When a substitutional Na impurity at the B site in zinc-blende BAs is calculated with r2SCAN meta-GGA (remark: this charge state isn't settled), the Bader charge of the Na atom in charge state 0 is 0.78 e. We ran r2SCAN-D4/SMD//B3LYP-D4 on HF2⁻-induced splitting of Ge(OH)2F-OGe(OH)3 (GeO2 model cluster) at its Ge–O bond under aqueous conditions (microsolvated by 3 extra waters, 1 mol/L etchant, associative route) (remark: this method missed its lab check) and found that its Gibbs free energy of activation ΔG‡ at 25 °C for the greatest climb from the reactants or any previously reached minimum is 29.1 kJ/mol and its lg(k/s⁻¹) per bond from Eyring theory at 25 °C and c(etchant) = 1 mol/L is 7.7. When the reaction Al-O + H2O → Al-OH + H-O of one molecule with one Al-O bond in amorphous Zr2Al2O7 (at one 1.79 Å bond picked for a low product, with the attacked Al bonded to 4 O, and the leaving O to 2 Al and 1 Zr at angles of 112° and 135° to the bond) is calculated with r2SCAN+rVV10 (remark: this method missed its lab check on reaction energies; a learned potential made the glass; other bonds change too; the search is unsure in glasses with a metal; the molecule falls apart with no barrier; the attacked bond doesn't fully break), the ΔE_rxn (vs. free molecule + empty glass, negative = favourable) is -0.86 eV. We ran RPBE + Boltzmann transport on CaNi2Si in P63/mmc (remark: the same calculation in r2SCAN missed its lab check) and found that its phonon-limited electrical resistivity along a at 373 K is 11.6 μΩ-cm, its c-axis phonon-limited resistivity at 373 K is 65.4 μΩ-cm and its average electrical resistivity over crystal directions at 373 K, phonon scattering only is 16.0 μΩ-cm. When the reaction RuO4 → RuO3* + O* at a full inhibitor layer of pyridine (bound by pyridine → C5H4N* + ½ H2; 4.7 per nm²), less one molecule per cell, on clean (111) surface of copper (1.48 nm² periodic slab model) is calculated with r2SCAN+rVV10, the reacting Ru-O distance at the transition state is 2.49 Å, the reacting Ru-Cu distance at the transition state is 2.64 Å and the reacting O-Cu distance at the transition state is 1.93 Å. When the etch step (*GeH)(*Si)2SiF + HF(g) → (*GeH)(*Si)SiF2 + *SiH (HF breaking the Si-Si back bond) on (100) surface of Si0.5Ge0.5 in the 2×1 reconstruction with one H at each end of every dimer (initial coordination shell of Si: F at 1.62 Å, two Si at 2.35 and 2.36 Å, Ge at 2.46 Å, rupture of the 2.36 Å bond, supercell area 1.22 nm²) is calculated with r2SCAN+rVV10 (remark: one random arrangement of the alloy), the Si-F distance at the transition state (a bond that the reaction forms) is 1.95 Å, the Si-H distance at the transition state (a bond that the reaction forms) is 1.79 Å, the fluorine–hydrogen separation in the transition state for the bond that breaks is 1.17 Å, the scissile Si–Si bond length in the transition-state geometry is 2.73 Å and the lower bound on the imaginary frequency of the transition state is 873 1/cm. When CH3CH2CH2C* → CH3CH2CHC* + H* on Ru(10-15) is calculated with r2SCAN+rVV10//rev-vdW-DF2 (remark: the same calculation in rev-vdW-DF2 missed its lab check), the activation energy from the adsorbed reactant is 0.43 eV. When the etch step (*Si)2(*SiH)Si(OH) + H2O(g) + H2O(g) → (*Si)(*SiH)Si(OH)2 + *SiH + H2O(g) (H2O breaking the Si-Si back bond, with a second H2O as the proton's relay) on Si(100)-(2×1), with one OH and one H on each dimer, and every OH on the same side of the row (1.18 nm² cell) is calculated with r2SCAN+rVV10 (remark: this method missed its lab check on barriers; a higher saddle may lie on the way), the barrier height measured from the adsorbed state is 1.71 eV, the transition-state energy relative to the separated reactants is 0.35 eV and the reverse activation barrier relative to the adsorbed products is 1.35 eV. We ran B3LYP-D4/C-PCM on the fourth transition state in the aqueous cleavage of the Si-N bond of Si(NHSiH3)2(OH)-NHSiH3 (a cluster model of silicon nitride) by HF with H3PO4 (3 further explicit waters, etchant at 1 mol/L, its parts already together, associative path; at this point: Si-O breaks) and found that its silicon–nitrogen separation along the bond to the leaving group is 1.730 Å and its magnitude of the unstable-mode frequency is 74 1/cm. When an In atom (bonded to 5 O at 2.04 to 2.27 Å; 2.3 Å from the defect's centre; 3.4 Å into the amorphous InGa3Zn2O8 from the interface) at an O vacancy (charge +2; 4.1 Å into the amorphous InGa3Zn2O8 from the interface) in a stack of a-HfO2 on a-InGa3Zn2O8 is calculated with PBEsol ΔSCF on HSE06 geometries (remark: atoms' shifts narrowly missed their lab check; one small model of the interface; includes a wider rearrangement of the stack; atoms move off their sites), the In 3d core-level shift with respect to the mean binding energy in the interior of a-InGa3Zn2O8 without the defect is 0.82 eV, the initial-state term of the In 3d XPS chemical shift, measured from the mean peak position within the amorphous InGa3Zn2O8 layer of the model without the defect is 0.86 eV and the core-hole screening part of the indium 3d XPS peak shift from the mean position inside the defect-free amorphous InGa3Zn2O8 layer is -0.04 eV. When N on O's site in amorphous InGaZnO4 (at an O site originally bonded to Ga at 1.83 Å, In at 2.11 Å, In at 2.18 Å, In at 2.27 Å) is calculated with HSE06 hybrid DFT (remark: a learned potential made the glass; not checked against measurements, and a related check on crystals missed; one site in one model), the (1-/1+) charge transition level above the VBM is 1.57 eV. We ran r2SCAN meta-GGA on an O atom (bonded to 2 Ga and 1 Zn; to 1 In, 2 Ga and 1 Zn without the defect; 1.71 Å from the defect) at an O vacancy holding two H (charge +2; as one H on metal and a hydroxyl; the missing O was bonded to 1 Ga and 3 Zn; nearest metals Ga at 1.7 Å, Zn at 2.1 Å, Zn at 2.2 Å, Zn at 2.7 Å and Ga at 3.0 Å) in a-InGaZnO (In:Ga:Zn = 1:3:2) (remark: not checked against measurements; a learned potential made the glass; includes a lasting rearrangement of the glass; without the cell's charged background, about 0.2 eV higher per unit of positive charge; with the core hole its sign may differ) and found that its initial-state O 1s core-level binding energy shift relative to the O average in the defect-free film is 0.29 eV and its initial-state ΔBE(O 1s) vs. the same atom without the defect is 0.29 eV. When the gas-phase reaction SiF3(OEt) → SiF3(OH) + C2H4 is calculated with r2SCAN-D4//PBE0-D3(BJ) (remark: not checked against measurements), the Δ‡H at 298 K (one step) is 227.4 kJ/mol. When the recoil ejection of Mo from the surface of initially clean Mo(110) with 4.8 H atoms added per nm² (kick along the outward normal to the Mo atom, which has 10 Mo-Mo and 2 Mo-H bonds to the surface and lies 1.10 Å below the highest atom, 0.84 nm² cell at 0 K, one trajectory after a recoil of 8.122 eV) is calculated with r2SCAN molecular dynamics, the maximum attractive force on the departing Mo atom is 2.85 eV/Å, the vertical rise Δz of Mo at maximum force is 0.71 Å, the ejection angle from the surface normal as the Mo clears the surface is 4 deg, the kinetic energy of the outgoing molybdenum atom transverse to the surface normal as it comes free is 0.00 eV, the slab kinetic energy as the Mo atom clears the surface is 0.28 eV and the maximum atomic displacement in the slab as the Mo atom clears the surface is 0.32 Å. We ran HISS on oxygen vacancy (V_O) in the vicinity of the HfO2/Si(001) interface (interface 2 (bottom Si(001) face against a-HfO2), d = 5.2 Å into the HfO2, site bonded to 3 Hf atoms) (remark: one site in one model; one charge is only metastable; the defect moves or rebonds away from this site; a nearby site is lower; a lower structure may be missing; the same calculation in HSE06 missed its lab check) and found that its trap energy E_T − E_V for the +2/+1 transition, referenced to the Si valence band is 2.77 eV. We ran harmonic transition-state theory on r2SCAN+rVV10//rev-vdW-DF2 on the reaction COH* → CO* + H* on Si-terminated MnP-type RhSi(011) (axes b < a < c) (remark: the same calculation in rev-vdW-DF2 missed its lab check on barriers) and found that its log10 of the rate constant of the forward reaction in s⁻¹ at 200 °C is 10.3, its log10 of the rate constant of the forward reaction in s⁻¹ at 300 °C is 10.8, its log10 of the rate constant of the forward reaction in s⁻¹ at 400 °C is 11.1 and its log10 of the site-normalized backward rate constant in s⁻¹ at unit coverages, 300 °C is -2.9. When the gas-phase dissociative ionization e⁻ + i-Si4H10 → Si(SiH3)3⁺ + H + 2 e⁻ is calculated with ωB97M-V//ωB97X-D3(BJ) (remark: not checked against measurements), the minimum energy thermochemically required for the reaction at 0 K is 10.73 eV. When a Ga atom (bonded to 5 O at 1.88 to 2.04 Å) (the higher in coupling of 2 such) in amorphous indium-gallium oxide (1:1 In:Ga) (pristine, quenched model 3) is calculated with r2SCAN meta-GGA (remark: such values missed their lab check; a learned potential made the glass), the nuclear quadrupole coupling constant C_Q of ⁷¹Ga is 14.4 MHz and the EFG asymmetry parameter η is 0.57. When a surface Zr atom (bonded to 8 O; 4.6 Å below the adsorbate-free surface's top heavy atom; one of 2 alike) beside reacted F2 (split into 2 × F (on Zr)) on bare monoclinic ZrO2(-111) (coverage 0.75 per nm²) is calculated with HSE06 ΔSCF on r2SCAN+rVV10 geometries (remark: its lab check passed, but had no case like this; other products may be lower; less sure for a transition metal in a compound), the Zr 3d5/2 CLS relative to the substrate component is -0.09 eV. When the aqueous-phase reaction of HF2⁻ with SiH(SiH3)2-SiH3 (Si cluster model) that breaks the Si-Si bond (microsolvated by 3 extra waters, 1 mol/L etchant, associative route) is calculated with LC-ωPBE-D3(BJ)/SMD//B3LYP-D4 (remark: this method missed its lab check; the change with temperature is unreliable), the lg(k/s⁻¹) per bond from Eyring theory at 80 °C and c(etchant) = 1 mol/L is -7.2. When a top La atom (originally bonded to 8 Cl) carrying 2 H (the surface has 2 Cl fewer) on (10-10) LaCl3 (in-plane supercell area: 1.96 nm2) is calculated with r2SCAN+rVV10, the q_Bader(La) is 2.10 e, the combined Bader charge of the ligands is -1.27 e, the distance the La atom is displaced outwards is -0.24 Å, the bond length from the La atom to its nearest bonded surface atom is 2.82 Å and the number of surface atoms still bonded to the La atom is 6. We ran dielectric-dependent range-separated hybrid r2SCAN on substitutional point defect Bi_B in an unsupported h-BN monolayer (remark: such values missed their lab check) and found that its (1-/0) charge transition level above the VBM is 6.52 eV and its position of the 0/-1 defect transition level relative to E_vac is -1.33 eV. When the intermediate structure of parallel bilayer WSe2 halfway between the AbA BcB and AbA CaC configurations (biaxially strained by +2%, stacking written from the bottom layer up, anion sites capitalized) is calculated with DFT-LDA (remark: not checked against measurements), the E − E(AbA BcB) is 20.49 meV per unit cell and the interlayer spacing d (between the facing atomic planes) is 3.183 Å. When the removal of one surface atom as WO3(g) on O-covered W(110) at a coverage of 4.7 O atoms/nm², starting from the clean surface (in-plane supercell area: 0.85 nm2) is calculated with RPBE//r2SCAN+rVV10 (remark: not checked against measurements; an upper bound), the lowest removal energy found among the sites, with any ligands supplied by the surface is 8.87 eV.